crystal, symmetry, case, theory, remark, surface energy σ [J m-2]
Sc4SbTe3, I4/mmm, "(100) surface plane, 5.8 Å film", r2SCAN, -, 0.33
YAsO, Imm2, "(100) surface plane, 9.8 Å film", LDA, doubtful: the cell's symmetry or starting geometry may have kept it from a lower structure, 1.18
ordered HgS0.5Se0.5, I-42d, "(110) surface plane, 6.4 Å film", PBEsol+D3(BJ), doubtful: it includes the strain energy of another functional's geometry, 0.46
CuIrS2, P2/m, "(100) surface plane, 5.9 Å film", MACE-MPA-0 (machine-learned potential), -, 0.93